First-principles data

* Hg$_{2}$Cs$_{3}$Br$_{5}$Cl$_{2}$ [I4/mmm]: r2SCAN+rVV10 electrons per atom (filled shells, Cl 3p) 5.7, band centre from the valence band top (filled shells, Cl 3p) -1.93 eV
* Ag4BrCl2F [Pmn21]: r2SCAN with spin–orbit coupling valence spin splitting 0.00 meV, conduction spin splitting 0.00 meV